Calculated properties

Calculations on gaseous Ga(Me-amd)⁻ (doublet, rearranged, anion of: (N,N'-dimethylacetamidinato)gallium) with ωB97X-D3(BJ) (remark: the ion is at best metastable) yield a ZPE correction of 3.557 eV.
With r2SCAN, we obtain for a Zn atom (neighbours O at 1.99, 2.08, 2.13 and 2.23 Å; H at 1.74 Å; nearest metal In at 3.02 Å; 1.74 Å from the defect) at an O vacancy holding one H (charge 0; as H on metal; the missing O was bonded to 1 In and 3 Zn; nearest metals Zn at 1.7 Å, In at 1.9 Å, Zn at 2.1 Å, Zn at 2.6 Å and Zn at 3.5 Å) in amorphous oxide with a metal composition of In:Ga:Zn = 1:1:2 (remark: not checked against measurements; a learned potential made the glass; it may ionize in a larger cell; the isotropic part lacks core polarization; this form is never the stable one in HSE06) an isotropic ⁶⁷Zn hyperfine coupling constant of 68.1 MHz, a principal ⁶⁷Zn hyperfine coupling constant of smallest magnitude of 65.0 MHz, a principal value of A(⁶⁷Zn) with the second-largest magnitude of 65.8 MHz and a largest-magnitude principal value of the ⁶⁷Zn hyperfine tensor of 73.6 MHz.